Cd2HgMnS4 (R3m); HSE06 (remark: not the ground state); highest spin moment of any atom: 4.438 μB